Within r2SCAN meta-GGA, Cs6Au4H [P4/mnc] is found to have a resistivity–mean free path product along the worst axis of 109 ×10⁻¹⁶ Ω m².
La2Pd12P7 [P-3] was studied in r2SCAN meta-GGA, where its resistivity–mean free path product along the worst axis equals 33.6 ×10⁻¹⁶ Ω m².
Within r2SCAN meta-GGA, BaIr2AsP [I4mm] is found to have a resistivity–mean free path product along the worst axis of 15.6 ×10⁻¹⁶ Ω m².
Ce3Ru2In3 [C2/m] was studied in r2SCAN meta-GGA, where its resistivity–mean free path product along the worst axis equals 41.2 ×10⁻¹⁶ Ω m² and its spin polarization of the current equals 2 %.
Zr4Co3In16 [P4/mmm] was studied in r2SCAN meta-GGA, where its resistivity–mean free path product along the worst axis equals 34.7 ×10⁻¹⁶ Ω m².
ZrTiCSe [P-3m1] was studied in r2SCAN meta-GGA, where its resistivity–mean free path product along the worst axis equals 61.6 ×10⁻¹⁶ Ω m².
Within r2SCAN meta-GGA, Ba3In2Si3 [Cmcm] is found to have a resistivity–mean free path product along the worst axis of 117 ×10⁻¹⁶ Ω m².
Within r2SCAN meta-GGA, BaAuGe [P-6m2] is found to have a resistivity–mean free path product along the worst axis of 51.0 ×10⁻¹⁶ Ω m².
Ba6SbI5 [C2/m] was studied in r2SCAN+rVV10, where its resistivity–mean free path product along the worst axis equals 26.0 ×10⁻¹⁶ Ω m².
Within r2SCAN meta-GGA, Pd8Al2Si [C2/m] is found to have a resistivity–mean free path product along the worst axis of 20.1 ×10⁻¹⁶ Ω m².
Y6SbAs3Se2 [C2/m] was studied in r2SCAN+rVV10, where its resistivity–mean free path product along the worst axis equals 25.3 ×10⁻¹⁶ Ω m².
Mo3Rh3Pd2 [Immm] was studied in r2SCAN meta-GGA, where its resistivity–mean free path product along the worst axis equals 16.3 ×10⁻¹⁶ Ω m².
Within r2SCAN meta-GGA, Ca3Zn2 [P42/mnm] is found to have a resistivity–mean free path product along the worst axis of 41.7 ×10⁻¹⁶ Ω m².
Within r2SCAN meta-GGA, La2Ni7 [P63/mmc] is found to have a resistivity–mean free path product along the worst axis of 42.9 ×10⁻¹⁶ Ω m² and a spin polarization of the current of 4 %.
CoGe2 [C2/m] was studied in r2SCAN meta-GGA, where its resistivity–mean free path product along the worst axis equals 30.6 ×10⁻¹⁶ Ω m².
Ta2Nb5W [I4/mmm] was studied in r2SCAN meta-GGA, where its resistivity–mean free path product along the worst axis equals 7.07 ×10⁻¹⁶ Ω m².